Calculated properties

Within r²SCAN+rVV10, a single Rh adatom on a WS2 monolayer is found to have a shortest interatomic distance to S at the top of the lowest hopping barrier of 2.25 Å, a perpendicular height at the transition state for the most favourable hop, referenced to the clean surface's highest atom of 1.52 Å, a Bader charge at the saddle point of the lowest-barrier hop of 0.28 e and an unsigned Hirshfeld spin moment of the adatom in the transition state for the easiest hop of 0.91 Bohr magnetons.